Within r2SCAN ΔSCF on r2SCAN+rVV10 geometries, a surface Hf atom (bonded to 6 O, and to N of the adsorbate; 1.0 Å below the adsorbate-free surface's top heavy atom) beside the adsorbed product of the step O-H* + Sn(NMe2)4 → O-Sn(NMe2)3* + HNMe2 on hydroxylated monoclinic HfO2(001), with 7.6 bridging OH per nm² (coverage 0.95 per nm²) (remark: its lab check passed, but had no case like this; its calibration, in a metal, may not carry over; the product may have lower forms; less sure for a transition metal in a compound) is found to have a BE(Hf 4f7/2) relative to E_vac of the surface prior to adsorption (single-line experimental calibration) of 21.33 eV.